{"compound": "gaseous Zn(allyl)Me", "system": "name: (allyl)(methyl)zinc", "method": "binary-encounter-Bethe (BEB) theory on G0W0 levels//ωB97X-D3(BJ)", "remark": "not checked against measurements", "electron-impact total ionization cross section (TICS) at 70 eV [Å²]": 14.6, "electron-impact total ionization cross section (TICS) at 100 eV [Å²]": 14.3, "electron-impact total ionization cross section (TICS) at 200 eV [Å²]": 11.7, "electron-impact total ionization cross section (TICS) at 500 eV [Å²]": 7.22, "electron-impact total ionization cross section (TICS) at 1000 eV [Å²]": 4.51}
{"compound": "beta-Si3N4 (0001) surface bearing 6.0 NH2 and 6.0 NH per nm²", "system": "etch step (*N)2SiF2 + HF(g) + NH3(g) → (*N)SiF3 + *NH + NH3(g) (HF breaking the Si-N back bond, with NH3 as the proton's relay; once the site has reacted with 1 HF; the site also has a dative bond to *NH2), 1.50 nm² cell", "method": "rev-vdW-DF2//r2SCAN+rVV10", "remark": "not checked against measurements", "E_ads of both molecules together before reaction (negative if bound) [eV]": -1.36, "energy of reaction between the separated reactants and the separated products [eV]": -0.49, "reaction energy with products still adsorbed, relative to the separated reactants [eV]": -0.84}